Computed values

When CaZnZr2N4 (Cmcm) (at 300 K) is calculated with r²SCAN, the κ_lat (a axis) is 3.8 W/m·K, the b-direction phonon thermal conductivity k_ph is 2.3 W/m·K and the phonon thermal conductivity parallel to c is 2.5 W/m·K.
We ran r²SCAN+rVV10 on montroydite (HgO) (T = 300 K) and found that its κ_lat (a axis) is 10 W/m·K, its b-direction phonon thermal conductivity k_ph is 1.5 W/m·K and its phonon thermal conductivity parallel to c is 2.1 W/m·K.
When cubic K4CaNp3O12 (Im-3m) (T = 300 K) is calculated with r²SCAN, the κ_lat is 1.8 W/m·K, the monoisotopic lattice thermal conductivity is 1.8 W/m·K, the phonon thermal conductivity κ_ph in grains of size 100 nm is 1.7 W/m·K, the thermal diffusivity α (lattice only) is 0.79 mm²/s, the C_V/V is 2.27 MJ/(m³ K) and the anharmonic phonon linewidth as a percentage of phonon frequency (weighted by heat capacity) is 7.2.
We ran r²SCAN on tetragonal CuGaRhO4 (P4122) (T = 300 K) and found that its κ_lat is 4.9 W/m·K, its monoisotopic lattice thermal conductivity is 4.9 W/m·K, its phonon thermal conductivity κ_ph in grains of size 100 nm is 3.0 W/m·K, its thermal diffusivity α (lattice only) is 1.6 mm²/s, its C_V/V is 3.00 MJ/(m³ K) and its anharmonic phonon linewidth as a percentage of phonon frequency (weighted by heat capacity) is 2.7.
When orthorhombic Hf2ZrN4 (Cmcm) (T = 300 K) is calculated with r²SCAN, the κ_lat is 13 W/m·K, the monoisotopic lattice thermal conductivity is 13 W/m·K, the phonon thermal conductivity κ_ph in grains of size 100 nm is 9.1 W/m·K, the thermal diffusivity α (lattice only) is 4.9 mm²/s, the C_V/V is 2.63 MJ/(m³ K) and the anharmonic phonon linewidth as a percentage of phonon frequency (weighted by heat capacity) is 1.7.
We ran r²SCAN on monoclinic AuGeAs (C2) (T = 300 K) and found that its κ_lat (a axis) is 15 W/m·K, its b-direction phonon thermal conductivity k_ph is 24 W/m·K and its phonon thermal conductivity parallel to c is 25 W/m·K.
When langasite-type Sr3Al3NbSi2O14 (T = 600 K) is calculated with r²SCAN, the κ_lat is 1.8 W/m·K, the monoisotopic lattice thermal conductivity is 1.8 W/m·K, the phonon thermal conductivity κ_ph in grains of size 100 nm is 1.7 W/m·K, the thermal diffusivity α (lattice only) is 0.61 mm²/s, the C_V/V is 2.89 MJ/(m³ K) and the anharmonic phonon linewidth as a percentage of phonon frequency (weighted by heat capacity) is 4.6.
When monoclinic ZnMnSi2O6 (C2/c) (T = 600 K) is calculated with r²SCAN+U, the κ_lat is 3.0 W/m·K, the monoisotopic lattice thermal conductivity is 3.0 W/m·K, the phonon thermal conductivity κ_ph in grains of size 100 nm is 2.6 W/m·K, the thermal diffusivity α (lattice only) is 0.94 mm²/s, the C_V/V is 3.16 MJ/(m³ K) and the anharmonic phonon linewidth as a percentage of phonon frequency (weighted by heat capacity) is 4.7.